Formula & Symmetry & System & Theory & Remark & Result \\
\hline
InAl4GaSe5S & Cm & - & LDA & - & hole mass (harmonic mean over directions) 0.376 m_e \\
(11$\bar{2}$0)-oriented rhombohedral Zr$_2$AlC surface & R$\bar{3}$m & 8.2 Å thick film & HSE06 & doubtful: it includes the strain energy of another functional's geometry & surface energy 2.3 J/m² \\
(101)-oriented tetragonal Ti$_2$VGe$_2$ surface & P4/mbm & 6.2 Å thick film & r2SCAN & - & surface energy 2.2 J/m² \\
(10$\bar{1}$0)-oriented hexagonal Y$_6$MoSb$_2$ surface & P$\bar{6}$2m & 14.0 Å thick film & LDA & - & computed band gap 0.0 eV \\
monoclinic YSc$_2$Hf$_3$N$_6$ & C2/m & - & PBEsol & - & bulk modulus 236 GPa \\
triclinic ordered Ta$_{0.5}$Nb$_{1.5}$O$_5$ & P1 & neutral tantalum on the niobium site (site 3 of 3), 28-site supercell & HSE06 & - & computed widest gap near the Fermi level 3.852 eV; computed gap between filled and empty levels 3.852 eV \\
triclinic Ta$_2$Pt$_3$S$_2$Se$_8$ & P$\bar{1}$ & antimony substitutional on tantalum, substitution level 1/4 & HSE06+D3(BJ) & - & density of states within about 0.4 eV of the Fermi level 0.104 states/eV per atom \\
monoclinic Ta$_3$MoIr$_8$Co$_4$ & Cm & - & r2SCAN+rVV10 & - & density of states within about 0.4 eV of the Fermi level 0.579 states/eV per atom \\
(10$\bar{1}$1)-oriented trigonal MgBe$_2$N$_2$ surface & P$\bar{3}$m1 & 11.4 Å thick film & HISS & - & ionization potential 5.0 eV \\
tetragonal Sr$_3$Co$_2$O$_4$Cl$_2$ & I4/mmm & - & PBEsol & - & transverse speed of sound in a polycrystal 2.787 km/s; elastic Debye temperature 371.7 K \\
(10$\bar{1}$0)-oriented trigonal VMoP$_2$ surface & P$\bar{3}$m1 & 5.4 Å thick film & AM05 & doubtful: it includes the strain energy of another functional's geometry & surface energy 2.0 J/m² \\
(110)-oriented monoclinic La$_3$AgO$_6$ surface & P2/m & 9.5 Å thick film & HSE06 & - & computed band gap 2.5 eV \\
MnFe5 & P1 & - & LDA & - & computed band gap 0.0 eV \\
(001)-oriented monoclinic Y$_4$CoPd surface & C2/c & 7.6 Å thick film & r2SCAN & - & density of states within about 0.2 eV of the Fermi level 0.953 states/eV per atom \\
(100)-oriented tetragonal SmCuSb$_2$ surface & P4/nmm & 4.3 Å thick film & PBEsol & - & mean distance to the nearest neighbour 2.745 Å; distance between the film's outermost nuclei 2.995 Å; shortest distance between two atoms 2.574 Å \\
monoclinic VSCl & C2/m & nanosheet, number of layers: 1 & PBEsol+DMFT & - & largest lasting moment of a d shell in the paramagnet 1.755 μB; largest instantaneous moment of a d shell 2.304 μB \\
SrZnOTe & Cmc21 & (100) surface, 4.2 Å film & r2SCAN & - & ionization potential 5.3 eV \\
(11$\bar{2}$0)-oriented rhombohedral ordered Cd$_{0.8}$Zn$_{0.2}$S surface & R3m & 4.0 Å thick film & LDA & doubtful: it includes the strain energy of another functional's geometry & surface energy 0.5 J/m² \\
orthorhombic Sr$_2$Rh$_5$Sb$_4$ & Fmmm & tin substitutional on antimony, substitution level 1/12 & LDA & - & density of states within about 0.4 eV of the Fermi level 0.562 states/eV per atom \\
triclinic Ti$_2$Co$_3$NiSiGe$_3$ & P1 & - & HSE06 & - & formation energy -0.2 eV per atom \\
monoclinic In$_3$GaSe$_3$S & Pm & nanosheet, number of layers: 1 & rVV10 & - & hole mass (harmonic mean over directions) 3.400 m_e \\
CaGeO$_3$ perovskite & Pnma & selenium substitutional on oxygen (4-fold site), substitution level 1/24 & HSE06 & - & lattice constant a 5.297 Å; lattice constant b 7.729 Å; lattice constant c 5.301 Å; mean distance from the doped site to its 2 nearest neighbours 2.274 Å; change in volume per atom 5.078 % \\
(001)-oriented tetragonal YRh$_2$Zn$_4$ surface & P4$_2$/mnm & 10.3 Å thick film & PBEsol & - & work function 4.3 eV \\
orthorhombic Mg$_2$NiGa$_3$ & Cmcm & - & LDA & doubtful: it includes the strain energy of another functional's geometry & formation energy -0.2 eV per atom \\